DFT results

Q: What does PBEsol give for an ordered alloy with Al substituting for 1 of 8 In atoms in InP (F$\bar{4}$3m, no. 216) (In$_7$AlP$_8$ (F$\bar{4}$3m), uncharged cell, stretched in the [111] direction with all other strains free to relax)?
A: The true stress at 1% elongation is 1.09 GPa, the true stress at 2.5% elongation is 2.73 GPa, the true stress at 5% elongation is 5.41 GPa, the true stress at 7.5% elongation is 7.83 GPa, the true stress at 10% elongation is 9.95 GPa and the true stress at 12.5% elongation is 11.6 GPa.